Ca2YNi4Ga2 [#12] | r2SCAN meta-GGA | ε″ (interband, 0.5 eV) 81 | ε″ (interband, 0.75 eV) 42 | ε″ (interband, 1 eV) 23 | ε″ (interband, 1.25 eV) 16 | ε″ (interband, 1.5 eV) 16 | ε″ (interband, 2 eV) 14